Computed values

Q: What does HSE06 give for the Si_Al–Zr_Al center in alpha-Al2O3 (charge -1, spin 1/2, about C1 symmetry, nucleus: O with 1 Si at 1.75 Å and 3 Al at 1.87 to 2.13 Å, 3.58 Å from the atom with the most spin) (remark: this charge is never the stable one)?
A: The isotropic ¹⁷O hyperfine coupling a is -9.10 MHz, the axial ¹⁷O hyperfine coupling b (A∥ = a + 2b) is -1.01 MHz, the quadrupole coupling eQVzz/h of ¹⁷O is 2.83 MHz, the field-gradient asymmetry η is 0.78, the net spin on the atom (in its Voronoi cell) is 0.008 electrons and the net s spin on the atom (in its PAW sphere) is 0.001 electrons.

Q: What does HSE06 give for a vanadium-for-zirconium substitution in m-ZrO2 (charge -1, spin 1, about C1 symmetry, nucleus: O with 2 Zr at 2.03 to 2.05 Å and 1 V at 2.05 Å, 2.05 Å from the atom with the most spin) (remark: the sign means little, as η is near 1)?
A: The quadrupole coupling eQVzz/h of ¹⁷O is -1.03 MHz and the field-gradient asymmetry η is 1.

Q: What does rev-vdW-DF2 give for an ordered monolayer of the phosphonic acid C12H24F3O3P (R-PO(OH)2 → RPO3H* + ½ H2, R = 12,12,12-trifluorododecyl) on clean Ir(111) (packing density 3.93 molecules/nm², 1 per supercell) (remark: not checked against measurements; a thicker slab probably binds a little more strongly)?
A: The reaction energy per molecule (from the uncoated surface and the gas, negative if favourable) is -2.26 eV and the reaction energy per area (from the uncoated surface and the gas, negative if favourable) is -8.9 eV/nm².

Q: What does r2SCAN give for the C_O–Mg_Hf center in HfZrO4 (No. 7) (polar orthorhombic phase, Hf and Zr in alternate (001) planes, charge -1, at a 3-fold site of O, C1 symmetry, local vibrational mode: the only one, mainly a stretch of O-C) (remark: its lab check passed, but had no case like this)?
A: The isotope shift of the harmonic wavenumber (¹³C in place of ¹²C at the defect's C) is -24.4 cm-1 and the isotope shift of the harmonic wavenumber (¹⁸O in place of ¹⁶O at an O 1.41 Å from the defect's C) is -19.4 cm-1.